First-principles data

- Sb2Se2Te (space group R-3m), O substituting for Se, 1 in 14: HSE06+D3(BJ) theoretical widest gap near the Fermi level 0.910 eV, theoretical gap between filled and empty levels 0.910 eV
- CsYbCl3 (space group R-3m, rhombohedral), potassium substituting for cesium, 1 in 7: HLE16 (remark: 4f levels left out) theoretical widest gap near the Fermi level 7.146 eV, theoretical gap between filled and empty levels 7.146 eV
- Ga2S2Te (space group I41md, tetragonal): DFT-LDA theoretical widest gap near the Fermi level 1.951 eV, theoretical gap between filled and empty levels 1.951 eV
- ordered Cd0.25Hg0.5Zn0.25Te (space group R3m, rhombohedral), neutral tellurium vacancy defect (next to 4 Hg), 32-atom cell: HSE theoretical widest gap near the Fermi level 1.323 eV, theoretical gap between filled and empty levels 1.323 eV
- In3Al3P2As4 (space group P3m1, trigonal), silicon substituting for phosphorus (next to 4 Al), 1 in 6: GGA-PBEsol theoretical widest gap near the Fermi level 0.611 eV, theoretical gap between filled and empty levels 0.000 eV
- Cs2NiBrCl5 (space group I4mm, tetragonal), iodine substituting for chlorine (site 1 of 2), 20% I: HSE theoretical widest gap near the Fermi level 3.061 eV, theoretical gap between filled and empty levels 2.008 eV
- Pb3SnS4 (space group P21/m), neutral S vacancy (next to 5 Pb and 1 Sn), 32-atom cell: r²SCAN theoretical widest gap near the Fermi level 0.541 eV, theoretical gap between filled and empty levels 0.541 eV
- ordered In0.25Ga0.75Se (space group P63mc, hexagonal), cadmium substituting for gallium (site 3 of 3), 1 in 18: r2SCAN+D3(BJ) theoretical widest gap near the Fermi level 0.757 eV, theoretical gap between filled and empty levels 0.000 eV
- Pb5Zn5Se8Te2 (space group P1): GGA-PBEsol (remark: doubtful: it relaxed to a cell whose proportions differ from the given one's by over 8%) theoretical widest gap near the Fermi level 0.714 eV, theoretical gap between filled and empty levels 0.714 eV
- GeSi13 (space group R3), Al substituting for Si (site 2 of 5), 1 in 39: GGA-PBEsol theoretical widest gap near the Fermi level 0.354 eV, theoretical gap between filled and empty levels 0.000 eV
- half-Heusler LiAlSi, neutral silicon-on-aluminum antisite defect, 48-atom cell: HSE theoretical widest gap near the Fermi level 0.458 eV, theoretical gap between filled and empty levels 0.000 eV
- V2CrGaO6 (space group R3, rhombohedral): r²SCAN (remark: doubtful) theoretical widest gap near the Fermi level 0.681 eV
- Y2Te3 (space group Fddd), Sc substituting for Y (site 1 of 2), 1 in 16: GW (G0W0 from PBEsol) theoretical widest gap near the Fermi level 1.170 eV, theoretical gap between filled and empty levels 1.170 eV
- CdZn7S6Te2 (space group Cm): r2SCAN50+SOC theoretical widest gap near the Fermi level 4.137 eV, theoretical gap between filled and empty levels 4.137 eV
- W3MoSe3Te5 (space group Cm): optB86b-vdW theoretical widest gap near the Fermi level 0.780 eV, theoretical gap between filled and empty levels 0.780 eV
- Sr2MnZnO2S2 (space group Cm, monoclinic), mercury substituting for zinc, 1 in 4: GGA-PBEsol theoretical widest gap near the Fermi level 0.877 eV, theoretical gap between filled and empty levels 0.877 eV
- lead germanate (space group P3, trigonal), bismuth substituting for lead (site 7 of 9), 1 in 15: GGA-PBEsol (remark: doubtful: the moment doesn't fit the electron count, so bands are partly filled on this k-mesh) theoretical widest gap near the Fermi level 2.106 eV, theoretical gap between filled and empty levels 0.000 eV; vs measured: undoped Pb5Ge3O11 (P3): band gap = 3.2 eV (single crystal, approximate)
- α-SrSiO3 (space group C2/c), Ge substituting for O (site 4 of 5), 1 in 18: r2SCAN+D3(BJ) theoretical widest gap near the Fermi level 1.442 eV, theoretical gap between filled and empty levels 1.442 eV
- lanthanum zirconate pyrochlore, lutetium substituting for zirconium, 1 in 8: HSE theoretical widest gap near the Fermi level 4.976 eV, theoretical gap between filled and empty levels 0.000 eV, net spin moment of the cell 1 μB, largest spin moment on one atom 0.176 μB
- NiSe2V2O10 (space group P-1): DSH theoretical widest gap near the Fermi level 3.755 eV, theoretical gap between filled and empty levels 3.755 eV, largest spin moment on one atom 1.842 μB
- beta-PbO2 (space group P42/mnm), Mg substituting for Pb, 1 in 8: HSE theoretical widest gap near the Fermi level 0.387 eV, theoretical gap between filled and empty levels 0.387 eV, net spin moment of the cell 2 μB, largest spin moment on one atom 0.869 μB; vs measured: undoped PbO2 (β, P42/mnm): optical gap = 1.7 eV
- scandium(III) selenide, yttrium substituting for scandium in a sheet, 1 in 14: HISS theoretical widest gap near the Fermi level 2.859 eV, theoretical gap between filled and empty levels 2.859 eV
- InGaSe3 (space group P21/m, monoclinic), cadmium substituting for indium, 1 in 8: HSE06+D3(BJ) (remark: doubtful: the k-mesh, or the interpolation on it, may be too coarse) theoretical widest gap near the Fermi level 1.367 eV
- MgAs2 (space group I4122, tetragonal), scandium substituting for magnesium, 1 in 8: r²SCAN theoretical widest gap near the Fermi level 0.918 eV, theoretical gap between filled and empty levels 0.000 eV